Formula	Symmetry	Method	Result
BaHfP2O8	P-3m1	r2SCAN	formation enthalpy -3.17 eV/atom
AgK2Rb2F5	C2/m	r2SCAN	lowest zone-center optical phonon frequency (negative if imaginary) 52.15 cm-1; direction-averaged optical dielectric constant 2.205; polarization-averaged long-wavelength refractive index 1.485